Calculated properties

CuVF6 (P-1) | r2SCAN+U | shear modulus of elasticity: 27 GPa | tensile modulus: 62 GPa